CrHfP, slab model of the (001) surface, thickness ~8 Å, Nb replacing the outermost Hf atoms | PBEsol (remark: doubtful) | density of states within about 0.2 eV of the Fermi energy: 0.837 states/eV per atom | DOS spin polarization near EF: 3.30 % | maximum spin magnetic moment on a single atom: 1.224 μ_B
D023 Ag₃Mg (No. 139), (1 0 0) facet, thickness t = 4.1 Å | HSE06 (remark: doubtful) | density of states within about 0.2 eV of the Fermi energy: 0.418 states/eV per atom
tetragonal Ga₂OY₄ (No. 139), (1 0 0) facet, thickness t = 4.5 Å | LDA | density of states within about 0.2 eV of the Fermi energy: 0.629 states/eV per atom
orthorhombic CoNi₂Te₂ (No. 72), (0 1 0) facet, thickness t = 5.2 Å | PBEsol | density of states within about 0.2 eV of the Fermi energy: 1.194 states/eV per atom
tetragonal MnV₄W₃ (No. 123), (1 1 0) facet, thickness t = 10.6 Å | SCAN+rVV10 | density of states within about 0.2 eV of the Fermi energy: 0.803 states/eV per atom
AsLaPt, slab model of the (110) surface, thickness t ≈ 7 Å (ordered-cell indices), Eu substitution at the outermost La sites | HSE06 | density of states within about 0.2 eV of the Fermi energy: 0.310 states/eV per atom | DOS spin polarization near EF: 9.08 % | maximum spin magnetic moment on a single atom: 6.948 μ_B
orthorhombic Al₂MgPdPt₂Zr₃ (No. 38), (0 1 0) facet, thickness t = 18.6 Å | HSE06 | density of states within about 0.2 eV of the Fermi energy: 0.476 states/eV per atom
hexagonal CrMoN₄Ta₂ (No. 187) | r2SCAN | density of states within about 0.2 eV of the Fermi energy: 0.434 states/eV per atom
rhombohedral Sb₃Te₂ (No. 166) | HSE06 | density of states within about 0.2 eV of the Fermi energy: 0.462 states/eV per atom
monoclinic Ca₃Ga₄Ni₂ (No. 12) | r2SCAN | density of states within about 0.2 eV of the Fermi energy: 0.509 states/eV per atom
tetragonal RhTaZr₂ (No. 123) | PBEsol | density of states within about 0.2 eV of the Fermi energy: 0.887 states/eV per atom | average Fermi velocity: 3.738 10⁵ m/s
cubic Ba₂CaFeO₆ (No. 225), (1 1 0) facet, thickness t = 8.7 Å | PBEsol | density of states within about 0.2 eV of the Fermi energy: 0.443 states/eV per atom | DOS spin polarization near EF: -85.79 % | maximum spin magnetic moment on a single atom: 2.230 μ_B